Computed values

tin dioxide (SnO<sub>2</sub>) (space group P4<sub>2</sub>/mnm), rutile type, tensile loading in the [100] direction, transverse and shear stresses relaxed
functional: DFT-r2SCAN
remark: past the first instability in r2SCAN
stiffness of the softest long-wavelength acoustic mode at a tensile strain of 25%: 18.2 GPa

copper dialuminide (CuAl<sub>2</sub>) (space group I4/mcm), C16 structure, uniaxial tension along [100], all other stress components relaxed
functional: DFT-r2SCAN
stiffness of the softest long-wavelength acoustic mode at a tensile strain of 8.8%: 1.8 GPa

SnAg<sub>3</sub> (space group Pmmn), Strukturbericht D0_a, b < c < a setting, shearing along [010] on (001), other stresses held at zero
functional: DFT-r2SCAN
stiffness of the softest long-wavelength acoustic mode at a shear strain of 10.5%: 4.8 GPa

PdSi (space group Pnma), MnP-type structure, axes b < a < c, in shear on (010) along [100], other stresses relaxed
functional: DFT-r2SCAN
stiffness of the softest long-wavelength acoustic mode at a shear strain of 17.5%: 4.5 GPa

gallium oxide (Ga<sub>2</sub>O<sub>3</sub>) (space group R-3c), corundum lattice, stretched along [0001] with full lateral and shear relaxation
functional: DFT-r2SCAN
remark: past the first instability in r2SCAN
stiffness of the softest long-wavelength acoustic mode at a tensile strain of 12.5%: -10.7 GPa
stiffness of the softest long-wavelength acoustic mode at a tensile strain of 15%: -51.3 GPa
stiffness of the softest long-wavelength acoustic mode at a tensile strain of 17.5%: -128.9 GPa

trimolybdenum silicide (Mo<sub>3</sub>Si) (space group Pm-3n), Cr<sub>3</sub>Si structure, under uniaxial tensile stress along [100]
functional: DFT-r2SCAN
stiffness of the softest long-wavelength acoustic mode at a tensile strain of 15%: 47.8 GPa
stiffness of the softest long-wavelength acoustic mode at a tensile strain of 17.5%: 34.9 GPa

ruthenium monosilicide (RuSi) (space group Pm-3m), under (123)[-1-11] shear, all other stress components relaxed
functional: DFT-r2SCAN
stiffness of the softest long-wavelength acoustic mode at a shear strain of 10.5%: 69.6 GPa
stiffness of the softest long-wavelength acoustic mode at a shear strain of 14%: 49.0 GPa

P (space group Cmce), black-phosphorus-type structure, axes a < c < b, in tension along [010], other stresses relaxed
functional: r²SCAN+rVV10
remark: past the first instability in r2SCAN+rVV10
stiffness of the softest long-wavelength acoustic mode at a tensile strain of 7.5%: -0.4 GPa
stiffness of the softest long-wavelength acoustic mode at a tensile strain of 10%: -0.9 GPa